Simulation summary

Calculations on PdPtOCl2 (space group C2/c) with MACE-MPA-0 (machine-learned potential) (remark: doubtful: it relaxed to a cell whose proportions differ from the given one's by over 8%) yield a bulk modulus of 20 GPa.
Calculations on As$_3$Ba$_4$La$_4$Sb (space group #38) with PET-OMat-S (machine-learned potential) yield a bulk modulus of 30 GPa.
Calculations on As$_2$Ga$_3$In$_2$N$_3$ (space group #8) with PET-OMAD-S (machine-learned potential) yield a bulk modulus of 103 GPa.
Calculations on Ag5Cu4 (space group I4/mmm) with DFT-PBEsol yield a bulk modulus of 134 GPa.
Calculations on AuCCoLa$_2$ (space group #123) with DFT-PBEsol yield a bulk modulus of 104 GPa.
With MACE-MPA-0 (machine-learned potential), we obtain for Zr2Ti2Cr3N7 (space group R3m) a bulk modulus of 216 GPa.
Calculations on Sr2LaTaO6 (space group C2/m) with DFT-HSE06 yield a bulk modulus of 136 GPa.
Calculations on Mo$_{10}$Ta$_4$TiW (space group #65) with DFT-PBEsol yield a bulk modulus of 255 GPa.
With DFT-r2SCAN, we obtain for CN$_3$Zr$_6$ (space group #5) a bulk modulus of 183 GPa.
Calculations on Fe$_2$Ni$_5$ (space group #166) with DFT-PBEsol yield a bulk modulus of 212 GPa.
Calculations on Ge$_3$La$_3$Pd (space group #44) with DFT-PBEsol yield a bulk modulus of 71 GPa.
Calculations on Co$_2$Sb$_2$Sr (space group #139) with DFT-PBEsol yield a bulk modulus of 79 GPa.
With DFT-PBEsol, we obtain for Cd$_2$K$_2$Rb$_2$SiSn (space group #38) a bulk modulus of 16 GPa.
Calculations on P$_2$TaTi (space group #7) with PET-OMat-S (machine-learned potential) yield a bulk modulus of 166 GPa.
Calculations on LaZnAsN (space group P63mc) with DFT-PBEsol yield a bulk modulus of 74 GPa.
Calculations on Al$_5$As$_6$Ga$_3$Sb$_2$ (space group #160) with BEEF-vdW yield a bulk modulus of 56 GPa.
Calculations on Sc5PAs4 (space group Immm) with PET-OMat-S (machine-learned potential) yield a bulk modulus of 84 GPa.
Calculations on Pd2PtCu2 (space group Pm) with PET-OMat-S (machine-learned potential) yield a bulk modulus of 170 GPa.
With DFT-PBEsol, we obtain for Al$_2$BInP$_4$ (space group #38) a bulk modulus of 86 GPa.
Calculations on C$_2$Ta$_2$Ti (space group #15) with DFT-PBEsol yield a bulk modulus of 234 GPa.
With PET-OMat-S (machine-learned potential), we obtain for TaCrAlC (space group P-6m2) a bulk modulus of 158 GPa.
With MACE-MPA-0 (machine-learned potential), we obtain for S$_5$Ta$_3$ (space group #1) a bulk modulus of 82 GPa.
With DFT-PBEsol, we obtain for SrNi2Si (space group Pmmn) a bulk modulus of 77 GPa.
With DFT-PBEsol, we obtain for Sr2MnRh4Sb3 (space group P-4m2) (remark: not the ground state) a bulk modulus of 108 GPa.